Calculated properties

| compound | system | functional | remark | transition level below conduction band (+1/-1, between each charge's most stable site, counting only the hydride at -1) [eV] |
|---|---|---|---|---|
| H_i in a-InGaZnO$_{4}$ | mean over samples | HISS | a learned potential made the glass; not checked against measurements | -0.51 |